First-principles data

crystal & symmetry & case & functional & remark & result \\
\hline
solid Ru(C6H4N)(C5H5) (C6H4N has SMILES [N-]=C=C1C=CC=C1) & - & molecular crystal, space group P212121, 4 formula units per primitive cell, hypothetical packing copied from the Fe analogue & r2SCAN-D4//rev-vdW-DF2 & the same calculation in rev-vdW-DF2 missed its lab check on differences between like compounds; melting and decomposition are ignored; this method overstates metal-organics' vapor pressures, on average over tenfold & decimal logarithm of the saturated vapour pressure in Pa at 25 °C -0.4; decimal logarithm of the saturated vapour pressure in Pa at 50 °C 0.8; decimal logarithm of the saturated vapour pressure in Pa at 100 °C 2.8; decimal logarithm of the saturated vapour pressure in Pa at 150 °C 4.3; temperature at which the vapour pressure of the solid reaches 1 Torr 354 K \\
wurtzite AlN doped with 16.7% Gd on the cation sites & - & zero pressure, one Al40Gd8N48 SQS, single-domain state & r2SCAN+rVV10 & - & clamped-ion e33 -0.54 C/m2; ion-relaxation contribution to e33 2.12 C/m2; clamped-ion elastic modulus C33 410 GPa \\
Be-doped layered hexagonal ZnO (50% of cation sites, layers held flat) & - & cell and ions relaxed to zero stress, single Zn24Be24O48 SQS cell & r2SCAN & not checked against measurements & a-axis lattice constant 3.019 angstrom; c lattice parameter 4.885 angstrom \\
unsupported (110) thin film of polar orthorhombic HfO2 (space group Pmn21) with a thickness of 5 metal-atom layers & - & hkl in the 3.4 × 5.1 × 3.8 Å cell setting, 2 H2O/47 Å² adsorbed on each face & one-shot HSE06 on r2SCAN+rVV10 orbitals and geometries & this method missed its lab check; sensitive to the arrangement of H; the k-mesh can miss a band edge & bulk-based ionization potential (IP) of the surface with higher E_vac 7.60 eV; bulk-referenced ionization potential on the side with the lower vacuum level 7.57 eV \\
Si(110) with H termination away from the reaction site & - & reaction SiH2Cl* → SiH* + HCl(g) (elimination from an adsorbed fragment; the group's Cl leaves with one of its own H atoms) at two bonded surface atoms (Ge-SiH2Cl and Ge-H), 1.25 nm² slab cell & ωB97M-V//r2SCAN+rVV10 & not checked against measurements & activation energy Ea 3.10 eV; energy barrier of the reverse surface reaction, from adsorbed products 0.23 eV; ΔE‡_overall, largest rise from any state to a subsequent one, desorption step included 3.10 eV \\
Ni transport along the Σ9 (221) symmetric [1-10]-tilt grain boundary in face-centered cubic Ag & - & - & PBEsol & the same calculation in r2SCAN missed its lab check & Q along [1-10] (formation + migration) 0.85 eV; Q along [11-4] (formation + migration) 1.26 eV \\
Σ29 (520)[001] symmetric tilt grain boundary in CsCl-type RhAl & - & - & PBEsol + Landauer transport & the same calculation in r2SCAN missed its lab check on pure metals' clean boundaries & resistance–area product (RA) 3.92 fΩ m²; mean reflection coefficient for electrons 64.1 %; area-normalized Landauer conductance 0.1636 ×10¹⁵ S/m² \\
ruthenium monosilicide & Pm-3m, #221 & disorder due to antisite defects, long-range order parameter S = 0.75, with 1 fully ordered and 0 fully disordered & PBEsol & the lattice partly rebuilt itself on relaxing; a cell changed shape, which a film might not allow; not fully relaxed & root mean square deviation (RMSD) of atomic positions from the lattice sites 0.39 angstrom; largest principal strain against the perfect crystal at equal volume (in any cell, uncertain by up to 2 points) 3.6 % \\
gas-phase ion-pair formation e⁻ + SiH2(NEt2) → SiH(NEt2)⁺ + H⁻ + e⁻ & - & - & r2SCAN-D4//ωB97X-D3(BJ) & not checked against measurements & thermochemical threshold at 0 K 9.20 eV \\
alpha-quartz silica & - & carbon dopant on an oxygen site, charge -1, spin 1/2, about C1 symmetry, nucleus: Si with 3 O at 1.65 to 1.66 Å and 1 C at 1.74 Å, 1.74 Å from the atom with the most spin & DD-PBE0 on HSE06 geometries & the isotropic part lacks core polarization & ²⁹Si a_iso 49.1 MHz; anisotropic ²⁹Si hyperfine constant b (A∥ = a + 2b) -3.75 MHz \\
amorphous InGaZnO4 & - & Ga atom (bonded to 5 O at 1.81 to 2.05 Å), defect-free, quenched sample 3 & HSE06 on r2SCAN geometries & such values missed their lab check; a learned potential made the glass & ⁷¹Ga quadrupolar coupling constant C_Q 18.3 MHz \\
disilicon dinitride oxide & Cmc21, #36 & fluorine dopant on an oxygen site complexed with the silicon vacancy, charge -1, spin 1, about C1 symmetry, nucleus: Si with 1 O at 1.62 Å and 3 N at 1.69 to 1.74 Å, 3.41 Å from the atom with the most spin & PBEsol on HSE06 geometries & the isotropic part lacks core polarization & ²⁹Si a_iso 13.9 MHz; anisotropic ²⁹Si hyperfine constant b (A∥ = a + 2b) -0.78 MHz \\
Ga-Zn-O in the amorphous phase (Ga:Zn at. ratio 2:1) & - & O atom (neighbours Ga at 1.85 Å (which has 5 O), Ga at 1.90 Å (4 O), Ga at 1.93 Å (3 O); 3.27 Å from the defect) at an O vacancy (charge +1; the missing O was bonded to 3 Ga; nearest metals Ga at 1.7 Å, Ga at 2.4 Å, Zn at 3.3 Å, Zn at 3.4 Å and Ga at 3.5 Å) & HSE06 on r2SCAN geometries & not checked against measurements; a learned potential made the glass; this form is never the stable one in HSE06 & Fermi contact coupling A_iso of ¹⁷O -65.5 MHz; principal ¹⁷O hyperfine coupling constant of smallest magnitude -54.8 MHz; intermediate-magnitude principal value of the ¹⁷O hyperfine tensor -54.9 MHz; oxygen-17 principal hyperfine parameter A of largest magnitude -86.7 MHz \\
gas-phase dissociative ionization e⁻ + GeH3(NHtBu) → GeH2(NHtBu) + H⁺ + 2 e⁻ & - & - & B2GP-PLYP-D3(BJ)//ωB97X-D3(BJ) & not checked against measurements & thermochemical threshold at 0 K 16.90 eV \\
amorphous phase of Co35Al65 & - & generated by melt quenching & PBEsol & a learned potential made the glass & typical nearest-neighbour Co–Co separation 2.63 angstrom; typical Co–Al distance (closest Al to each Co) 2.35 angstrom; typical nearest-neighbour Al–Al separation 2.60 angstrom \\
anatase-phase TiO2 with 2 Y substituted for Ti and 1 O atom removed in a cell of 8 formula units & - & lowest-energy configuration found, relaxed to zero stress, space group P1, parent anatase axes with a ≤ b, single domain at 0 K and constant strain & r2SCAN+rVV10 with PBEsol's Born charges and ε∞ & this method missed its lab check; the anatase cell is probably only metastable; the anatase cell is partly reconstructed & mean zero-frequency dielectric permittivity ε(0) 20.9; a-axis static dielectric constant 17.0; static dielectric constant along b 23.7; c-axis static dielectric constant 21.8 \\
Nd-doped layered hexagonal AlN (25% of cation sites, layers held flat) & - & cell and ions relaxed to zero stress, single Al36Nd12N48 SQS cell & HSE06 on r2SCAN+rVV10 geometries & not checked against measurements & relative energy with respect to the wurtzite phase 311.1 meV per formula unit \\
a-Ta2O5 with an OH site density of 4.7 sites/nm² & - & HfCl4 adsorbed on a full inhibitor layer of ethanol (bound by EtOH + OH* → C2H5O* + H2O; 4.7 per nm²), less one molecule per cell,, lateral cell area: 1.27 nm² & transition-state theory on ωB97M-V//r2SCAN+rVV10 & not checked against measurements; one patch of a glass that a learned potential made; the slab has a lower form; with estimated vibrations & molecular desorption activation energy from the local Arrhenius slope at 250 °C 1.56 eV; log10 of the molecular desorption rate constant in s⁻¹ at 150 °C -1.1; log10 of the molecular desorption rate constant in s⁻¹ at 250 °C 2.5; log10 of the molecular desorption rate constant in s⁻¹ at 350 °C 4.9 \\
the reaction MoO(C2H5)F3* → MoOF3* + C2H5* on Mo(110) & - & - & harmonic transition-state theory on rev-vdW-DF2 & this method missed its lab check on barriers & log10(kf/s⁻¹) at 200 °C 8.3; log10(kf/s⁻¹) at 300 °C 9.1; log10(kf/s⁻¹) at 400 °C 9.7; common logarithm of the rate constant of the back reaction in s⁻¹ per site, at 300 °C and unit coverages 3.1 \\
Si vacancy near the interface of SiO2 on 4H-SiC(11-20) & - & 4-fold C-coordinated site in 4H-SiC, 5.3 Å away from interface 2 & TASK & one site in one model; the same calculation in HSE06 missed its lab check & effective Hubbard correlation energy U of the defect at charge -2 0.57 eV; effective Hubbard correlation energy U of the defect at charge -3 0.46 eV \\
CH3NH2/PtSi(011), Si-terminated, axes b < a < c & - & - & optB88-vdW//rev-vdW-DF2 & the same calculation in rev-vdW-DF2 missed its lab check on binding energies & Gibbs adsorption energy within the harmonic approximation at 200 °C and 10 Pa -0.21 eV; Gibbs adsorption energy within the harmonic approximation at 300 °C and 10 Pa 0.03 eV; Gibbs adsorption energy within the harmonic approximation at 400 °C and 10 Pa 0.28 eV \\
ZrSiO4 glass & - & reaction Si-O + H2O → Si-OH + H-O of one molecule with one Si-O bond, one reaction site chosen for a low transition state: 1.67 Å bond, attacked Si 4-fold coordinated by O, leaving O linked to 1 Si and 2 Zr, making angles of 98° and 105° with the bond & r2SCAN+rVV10 & a learned potential made the glass; other bonds change too & ΔZPE of the pre-reaction complex (vs. free molecule + bare glass) 0.13 eV \\
wurtzite AlN doped with Si (6.25% of cation sites), charge-compensated by cation vacancies (2.08% of cation sites) & - & (0001) growth plane, 0% biaxial strain, one quasi-random Al44Si3N48 simulation cell, free of domain walls & LDA & the same calculation in r2SCAN+rVV10 missed its lab check & piezoelectric charge constant d33,f of a clamped film, perpendicular to the film plane 4.63 pm/V \\
amorphous In-Ga-Zn oxide (In:Ga:Zn = 1:2:1) & - & O atom (bonded to 1 In and 3 Ga; to 1 In and 2 Ga without the defect; 3.99 Å from the defect) at an O vacancy (charge +2; the missing O was bonded to 3 Ga; nearest metals Ga at 2.5 Å, Ga at 2.7 Å, Ga at 3.3 Å, Zn at 3.3 Å and Zn at 3.4 Å) & r2SCAN & such values missed their lab check; a learned potential made the glass; includes a lasting rearrangement of the glass & ¹⁷O C_Q -3.38 MHz; EFG asymmetry parameter η 0.38 \\